Computed values

r2SCAN predicts that filled Re3B-type V3PN has a DOS near EF (about ±0.2 eV) of 0.655 states/eV per atom. PBEsol gives a (110) thin film of WRh (about 8 Å thick ({100} on the underlying cubic axes), with Ni for the outermost Rh) a DOS near EF (about ±0.2 eV) of 0.735 states/eV per atom. r2SCAN gives the (001) surface of Hf2Ta2NbC5 in I4/mmm (11.2 Å film) a DOS near EF (about ±0.2 eV) of 0.299 states/eV per atom. PBEsol gives MgInSnBi in P4mm, No. 99 a DOS near EF (about ±0.2 eV) of 0.470 states/eV per atom. LDA predicts that the (110) face of CaSc4Ga5 in P4/mmm, No. 123 (9.5 Å film) has a DOS near EF (about ±0.2 eV) of 0.659 states/eV per atom. PBEsol predicts that the (100) face of LaPtBN in P4/nmm, No. 129 (7.6 Å film) has a DOS near EF (about ±0.2 eV) of 0.491 states/eV per atom. r2SCAN+D3(BJ) gives the (100) face of Y2GaSi2 in Immm, No. 71 (6.0 Å film) a DOS near EF (about ±0.2 eV) of 0.666 states/eV per atom. PBEsol predicts that the (110) face of Mg3TiNi4 in P4/mmm, No. 123 (8.4 Å film) has a DOS near EF (about ±0.2 eV) of 0.653 states/eV per atom. HSE06 predicts that Ti2TaBi in P4/mmm has a DOS near EF (about ±0.2 eV) of 0.622 states/eV per atom and a Fermi velocity averaged over the Fermi surface of 4.000 10⁵ m/s. r2SCAN gives Nb4InB2P in P-6m2, No. 187 a DOS near EF (about ±0.2 eV) of 0.224 states/eV per atom. PBEsol gives the (100) surface of BaIrPtGa2 in P4/nmm (8.7 Å film) a DOS near EF (about ±0.2 eV) of 0.467 states/eV per atom. HSE06+D3(BJ) gives an isolated sheet of niobium disulphide in P-6m2, No. 187 (3 layers) a DOS near EF (about ±0.2 eV) of 0.749 states/eV per atom. PBEsol predicts that the (100) face of Sr3BiS4 in I4/mmm, No. 139 (12.0 Å film) has a DOS near EF (about ±0.2 eV) of 0.239 states/eV per atom. r2SCAN+rVV10 gives the (001) face of Ni8Sn2Sb in Immm, No. 71 (5.5 Å film) a DOS near EF (about ±0.2 eV) of 0.782 states/eV per atom. optB86b-vdW predicts that a (001) film of WAl (about 12 Å thick ({100} on the underlying cubic axes), with Cu for the outermost Al) has a DOS near EF (about ±0.2 eV) of 1.026 states/eV per atom. HSEsol predicts that the (001) surface of TiV3 in Cmcm (8.4 Å film) has a DOS near EF (about ±0.2 eV) of 0.885 states/eV per atom. rMS-RPBEl gives Ag4SbSe4 in C2/m, No. 12 (remark: doubtful) a DOS near EF (about ±0.2 eV) of 0.272 states/eV per atom. LDA predicts that the (110) surface of CaNiIn4 in Cmcm (12.7 Å film) has a DOS near EF (about ±0.2 eV) of 0.489 states/eV per atom. PBEsol gives the (100) face of SrZn2Sn2 in P21/m, No. 11 (9.4 Å film) (remark: doubtful) a DOS near EF (about ±0.2 eV) of 0.260 states/eV per atom. vdW-DF2 predicts that the (110) face of MoPt5Cu4 in P4/mmm, No. 123 (7.8 Å film) has a DOS near EF (about ±0.2 eV) of 0.764 states/eV per atom. PBEsol predicts that the (010) face of Nb3WMo2 in Cm, No. 8 (8.0 Å film) has a DOS near EF (about ±0.2 eV) of 1.045 states/eV per atom. SG4 gives Sc3IrO in R-3c, No. 167 a DOS near EF (about ±0.2 eV) of 1.018 states/eV per atom. HSE06 gives CaCu2Al in R3m, No. 160 a DOS near EF (about ±0.2 eV) of 0.381 states/eV per atom and a Fermi velocity averaged over the Fermi surface of 7.583 10⁵ m/s. HSE06 predicts that the (100) face of Rh3GeBi2 in Cmc21, No. 36 (17.4 Å film) has a DOS near EF (about ±0.2 eV) of 0.460 states/eV per atom.